## Ga₄SbAs₃ (P4̄3m)
DD-RSH-CAM with spin-orbit coupling results
theoretical excess of the least direct gap over the band gap by DD-RSH-CAM: 0.00 eV

## Cu₃TaSe₃S (R3m)
DD-RSH-CAM with spin-orbit coupling results
theoretical excess of the least direct gap over the band gap by DD-RSH-CAM: 0.66 eV

## MgSn₂O₃ (R3̄)
DD-RSH-CAM with spin-orbit coupling results
theoretical excess of the least direct gap over the band gap by DD-RSH-CAM: 1.28 eV

## kesterite Ag₂ZnSiSe₄
DD-RSH-CAM with spin-orbit coupling results
theoretical excess of the least direct gap over the band gap by DD-RSH-CAM: 0.00 eV

## KAlTe₂ (I4/mcm)
DD-RSH-CAM with spin-orbit coupling results
theoretical excess of the least direct gap over the band gap by DD-RSH-CAM: 0.25 eV

## ZrRhSb (F4̄3m)
DD-RSH-CAM with spin-orbit coupling results
theoretical excess of the least direct gap over the band gap by DD-RSH-CAM: 0.99 eV

## BeGeAs₂ (I4̄2d)
DD-RSH-CAM with spin-orbit coupling results
theoretical excess of the least direct gap over the band gap by DD-RSH-CAM: 0.38 eV

## SiTeS (P21/c)
DD-RSH-CAM with spin-orbit coupling results
theoretical excess of the least direct gap over the band gap by DD-RSH-CAM: 0.08 eV

## langbeinite-type Ba₂Zr₂Si₃O₁₂
DD-RSH-CAM with spin-orbit coupling results
theoretical excess of the least direct gap over the band gap by DD-RSH-CAM: 0.01 eV

## Mg₂CdS₃ (Fdd2)
DD-RSH-CAM with spin-orbit coupling results
theoretical excess of the least direct gap over the band gap by DD-RSH-CAM: 0.00 eV

## BeZnSi₂P₄ (I4̄)
DD-RSH-CAM with spin-orbit coupling results
theoretical excess of the least direct gap over the band gap by DD-RSH-CAM: 0.00 eV

## chalcopyrite BeSnAs₂
DD-RSH-CAM with spin-orbit coupling results
theoretical excess of the least direct gap over the band gap by DD-RSH-CAM: 0.17 eV

## Ba₂La₂Se₅ (Cmcm)
DD-RSH-CAM with spin-orbit coupling results
theoretical excess of the least direct gap over the band gap by DD-RSH-CAM: 0.18 eV

## Sn₂O₃ (R3̄)
DD-RSH-CAM with spin-orbit coupling results
theoretical excess of the least direct gap over the band gap by DD-RSH-CAM: 0.35 eV

## Rb₂TiTe₃O₁₂ (R3̄m)
DD-RSH-CAM with spin-orbit coupling results
theoretical excess of the least direct gap over the band gap by DD-RSH-CAM: 0.29 eV

## Bi₄O₃(BO₃)₂ (P2₁/c)
DD-RSH-CAM with spin-orbit coupling results
theoretical excess of the least direct gap over the band gap by DD-RSH-CAM: 0.00 eV

## ZnBeTe₂ (P4̄m2)
DD-RSH-CAM with spin-orbit coupling results
theoretical excess of the least direct gap over the band gap by DD-RSH-CAM: 0.13 eV

## InAlN2 (Pna21)
DD-RSH-CAM with spin-orbit coupling results
theoretical excess of the least direct gap over the band gap by DD-RSH-CAM: 0.00 eV

## Bi₃SbO₇ (P1̄)
DD-RSH-CAM with spin-orbit coupling results
theoretical excess of the least direct gap over the band gap by DD-RSH-CAM: 0.07 eV

## hexagonal Ga₂S₃
DD-RSH-CAM with spin-orbit coupling results
theoretical excess of the least direct gap over the band gap by DD-RSH-CAM: 0.00 eV

## pyrargyrite (Ag₃SbS₃)
DD-RSH-CAM with spin-orbit coupling results
theoretical excess of the least direct gap over the band gap by DD-RSH-CAM: 0.59 eV

## Ba₂Y₂O₅ (C2/m)
DD-RSH-CAM with spin-orbit coupling results
theoretical excess of the least direct gap over the band gap by DD-RSH-CAM: 0.18 eV

## Mg₄CdSe₅ (P3m1)
DD-RSH-CAM with spin-orbit coupling results
theoretical excess of the least direct gap over the band gap by DD-RSH-CAM: 0.00 eV

## ScIn3O6 (Ia-3)
DD-RSH-CAM with spin-orbit coupling results
theoretical excess of the least direct gap over the band gap by DD-RSH-CAM: 0.12 eV